Computed values

Hf4Zr2Se11S, two-dimensional (2D) nanosheet | r2SCAN | valence band maximum below the vacuum level: 5.86 eV
rhombohedral LiVF3 (R3c, no. 161), Ti-for-vanadium substitution (Ti_V), Ti doping level: 25% | r2SCAN | total magnetization of the cell: 11 μB | highest spin magnetic moment among all atomic sites: 2.722 μB